{"compound": "Ni2 W1", "space_group": "Immm", "method": "r²SCAN", "energy of formation [eV/atom]": -0.04}
{"compound": "α-LaB3O6", "method": "r²SCAN", "shear modulus [GPa]": 56.4, "Young's modulus [GPa]": 147, "Poisson ratio": 0.31, "density [g/cm³]": 4.20, "hydrostatic bulk modulus [GPa]": 119, "universal anisotropy index": 2.8, "experiment": "density 4.18 g/cm³ (monoclinic, single crystal)"}
{"compound": "Ca2 Ga2 Zn1", "space_group": "C2/m", "method": "r²SCAN", "elastic constant (C11) [GPa]": 78.9, "elastic constant (C12) [GPa]": 35.9, "elastic constant (C13) [GPa]": 28.3, "elastic constant (C22) [GPa]": 84.7, "elastic constant (C23) [GPa]": 30.4, "elastic constant (C33) [GPa]": 86.1}
{"compound": "In3 Sb1", "space_group": "P63/mmc", "method": "r2SCAN+rVV10", "mean Bader basin volume (In) [Å³]": 25.1, "mean Bader basin volume (Sb) [Å³]": 32.4}
{"compound": "I6 K1 Lu1 Rb2", "space_group": "Fm-3m", "method": "r2SCAN+rVV10", "nearest neighbours (Lu–I) [Å]": 2.94, "nearest neighbours (K–I) [Å]": 3.25, "nearest neighbours (Rb–I) [Å]": 4.38}
{"compound": "Cu12 Ni5 Sr2", "space_group": "R-3m", "method": "r²SCAN", "electrons per atom (filled shells, Ni 3d)": 9.0, "band centre from the Fermi level (filled shells, Ni 3d) [eV]": -1.61, "electrons per atom (filled shells, Cu 3d)": 9.8, "band centre from the Fermi level (filled shells, Cu 3d) [eV]": -2.99}
{"compound": "I4 Li1 Te1", "space_group": "Cccm", "method": "r2SCAN+rVV10", "field gradient Vzz (Li) [×10²¹ V/m²]": 0.01, "field gradient Vzz (Te) [×10²¹ V/m²]": 28.9, "field gradient's asymmetry (Te)": 0.04}
{"compound": "Ag1 S2 Sb1", "space_group": "P2/c", "method": "r2SCAN shifted to the HSE06 gap", "refractive index at 589 nm (along b)": 3.58, "refractive index at 589 nm (at 8° from a)": 3.62, "refractive index at 589 nm (nearly perpendicular to the ab plane)": 4.65}